Computed values

We ran r2SCAN on Ba2CoSeO6 (space group Fm-3m) and found that its reflectance (589 nm) is 15.47 %, its refractive index n (λ = 589 nm) is 2.240, its imaginary refractive index (589 nm) is 0.320, its refractive index n (λ = 193 nm) is 2.373 and its imaginary refractive index (193 nm) is 0.781.

When AuAlO2 (space group I-42d) is calculated with r2SCAN, the ΔEf is -1.80 eV per atom.

We ran PET-OMat-S (machine-learned potential) on Ba2CrNbO6 (space group Fm-3m) (-1.6% uniaxial strain along [111]) (remark: not the ground state) and found that its ΔE vs. the undeformed cell is 2.700 meV per atom and its uniaxial tensile stress (negative in compression) is -4.000 GPa.

We ran r2SCAN on Ge2SnSSe2 (space group C2) (C2 ordering, 50% unlike pairs) and found that its ρ is 5.164 g/cm3, its nearest-neighbor distance averaged over all atoms is 2.588 Å, its a-axis lattice constant is 6.935 Å, its lattice constant b is 13.10 Å, its unit-cell parameter c is 6.926 Å and its ∠(a, c) of the conventional cell is 111.8 °.

We ran PBEsol on Cr2ZnN (space group P6_3/mmc) (remark: without LO-TO splitting) and found that its maximum zone-center phonon frequency (no LO-TO splitting) is 640 cm-1.

We ran PBEsol+DMFT on Co4Ni3Pd (space group P2/m) and found that its highest long-lived on-site d-electron moment in the paramagnetic (PM) phase is 1.178 μB, its largest equal-time local magnetic moment of any d shell is 1.733 μB and its quasi-particle mass in units of the bare band mass is 2.696.

We ran PBEsol on Ni2InSn3 (space group P-4m2) and found that its atomic volume is 19.5 Å^3/atom.

When TiSi (space group Cmmm) is calculated with LDA (remark: without LO-TO splitting), the maximum zone-center phonon frequency (no LO-TO splitting) is 371 cm-1.

When TaMo3Rh2Co2 (space group Fmm2) is calculated with r2SCAN, the a-axis lattice constant is 5.428 Å, the lattice constant b is 7.570 Å, the unit-cell parameter c is 10.83 Å, the ρ is 11.82 g/cm3 and the nearest-neighbor distance averaged over all atoms is 2.627 Å.

When Mg2SnO3 (space group P2/m) is calculated with B1WC (remark: doubtful), the calculated VBM–CBM gap is 0.55 eV.

We ran r2SCAN0 on LiAg2TaSe4 (space group I-4) and found that its atomic volume is 26.0 Å^3/atom.

We ran CAM-B3LYP on SeOI2 (space group P2_1/c) (at 1 GPa) and found that its calculated VBM–CBM gap is 4.59 eV.

We ran PBEsol on Ti2FePt9 (space group P4/mmm) (remark: not the ground state) and found that its elastic stiffness c13 is 208.8 GPa, its elastic stiffness c33 is 373.8 GPa, its elastic stiffness c44 is 145.1 GPa, its largest local magnetic moment (spin contribution) is 3.416 μB, its Poisson's ratio from the Hill-averaged bulk and shear moduli is 0.308 and its vL (polycrystal) is 4.823 km s⁻¹.

We ran MACE-MPA-0 (machine-learned potential) on Hg4CdSe2Te3 (space group R3m) and found that its bulk modulus B is 37 GPa.

When BiS2 (space group C2/m) (+1.6% uniaxial strain along [001]) is calculated with r2SCAN+D3(BJ), the atomic volume is 24.3 Å^3/atom.

When Hf2SnS5Se (space group P3m1) (+3% biaxial (0001) strain at constant perpendicular cell length) is calculated with HSE06+D3, the calculated VBM–CBM gap is 1.57 eV.

We ran vdW-DF2 on NaLiPb2Cl6 (space group R3) (on the lattice of NaLiSn2Cl6) and found that its hole effective mass (harmonic mean over directions) is 3.183 mₑ.

When Mo2ReSnS8 (space group Amm2) is calculated with HSEsol, the density of states within about 0.4 eV of the Fermi energy is 0.203 states/eV per atom.

We ran LAK on SrMnSb2 (space group P4/nmm) and found that its magnetic moment per atom is 0.00 Bohr magnetons per atom.

We ran SevenNet-l3i5 (machine-learned potential) on LaCoAl4 (space group Cmcm) and found that its arithmetic mean of the Voigt and Reuss shear moduli is 34.26 GPa, its Hill-averaged Young's modulus is 90.95 GPa, its Poisson's ratio from the Hill-averaged bulk and shear moduli is 0.328, its vL (polycrystal) is 5.403 km s⁻¹, its isotropic aggregate VS is 2.736 km s⁻¹ and its Debye temperature from elastic constants is 345.3 K.

When FePtGa2 (space group P4/mmm) is calculated with v2-sregTM, the density of states within about 0.2 eV of the Fermi energy is 0.617 states/eV per atom, the average Fermi velocity is 3.556 10⁵ m/s, the spin polarization around the Fermi energy is -20.94 % and the largest local magnetic moment (spin contribution) is 1.901 μB.

We ran r2SCAN on MnIr8 (space group I4/mmm) and found that its magnetic moment per atom is 0.15 Bohr magnetons per atom.

We ran LDA on MgGeIn2O5 (space group P3m1) and found that its ΔEf is -1.76 eV per atom.

We ran HSE06 on SmBi2O4Cl (space group P4/mmm) and found that its calculated VBM–CBM gap is 0.00 eV.

When Zr2Sn2S5Se3 (space group P3m1) (at 2 GPa) is calculated with HSE06+D3, the calculated min. direct gap is 1.984 eV.

When Ag2CuPO4 (space group P1) is calculated with LAK, the electron band mass is 0.86 mₑ.

When Cu2Al3 (space group P-3m1) (+0.8% [1-100] uniaxial strain) is calculated with HSE12, the calculated VBM–CBM gap is 0.00 eV.

We ran SOGGA on CdZn5S6 (space group R3) (+3% [11-20] uniaxial strain) and found that its hole effective mass (harmonic mean over directions) is 0.409 mₑ.

When MnSn2TaO8 (space group Imm2) is calculated with PBEsol (remark: doubtful: the cell isn't fully relaxed), the atomic volume is 11.6 Å^3/atom.

When Pt7Al (space group Fm-3m) (on the lattice of Hg7Al) is calculated with HISS, the calculated VBM–CBM gap is 0.00 eV.

We ran HSE06+D3 on Ne (space group Im-3m) (at 1.5 GPa) (remark: doubtful: two programs disagree under rVV10) and found that its a-axis lattice constant is 3.156 Å, its nearest-neighbor distance averaged over all atoms is 2.733 Å and its average Ne-site bond length (8 nearest neighbors) is 2.733 Å.

When AsS2 (space group Pa-3) is calculated with RPA@r2SCAN (remark: doubtful: it includes the strain energy of another functional's geometry), the relative total energy (C2/m phase taken as zero) is 333.4 meV per atom.